{"formula": "TiW", "sg": "Pm-3m, no. 221", "xc": "rSCAN", "remark": "doubtful: it includes the strain energy of another functional's geometry", "relative total energy (R3 phase taken as zero) [meV atom⁻¹]": 42.44}